DFT results

Compound & Case & Functional & Remark & Reaction threshold energy from thermochemistry at 0 K [eV] \\
\hline
gas-phase dissociative ionization e⁻ + Al(iBu)3 → Al(iBu)2⁺ + iBu + 2 e⁻ & - & ωB97M-V//ωB97X-D3(BJ) & not checked against measurements & 8.93 \\
the gas-phase dissociative electron attachment e⁻ + CF3CH=CF2 → CF2CHCF2⁻ + F & parent molecule: 1,1,3,3,3-pentafluoropropene & ωB97M-V//ωB97X-D3(BJ) & not checked against measurements & 4.06 \\
gas-phase dissociative ionization e⁻ + GaCl2(NMe3) → GaCl(NMe3)⁺ + Cl + 2 e⁻ & - & r2SCAN-D4//ωB97X-D3(BJ) & not checked against measurements & 10.39 \\
gas-phase dissociative ionization e⁻ + SiHMe(OEt) → SiHMe + OEt⁺ (rearranged) + 2 e⁻ & - & r2SCAN-D4//ωB97X-D3(BJ) & not checked against measurements & 10.29 \\
gas-phase dissociative electron attachment e⁻ + InCl2(OtBu) → InCl2⁻ + OtBu & - & r2SCAN-D4//ωB97X-D3(BJ) & not checked against measurements & -0.37 \\
gas-phase dissociative ionization e⁻ + SnMe3(Me-amd) → SnMe3⁺ + Me-amd + 2 e⁻ & Me-amd: N,N'-dimethylacetamidinato & r2SCAN-D4//ωB97X-D3(BJ) & not checked against measurements & 9.27 \\
the gas-phase ion-pair formation e⁻ + Ge(vinyl)2 → Ge(vinyl)⁺ + C2H3⁻ + e⁻ & - & PBE0-D3(BJ)//ωB97X-D3(BJ) & not checked against measurements & 9.49 \\
gas-phase dissociative electron attachment e⁻ + AsH2(SiMe3) → AsH(SiMe3) + H⁻ & - & CCSD(T)//ωB97X-D3(BJ) & not checked against measurements & 2.39 \\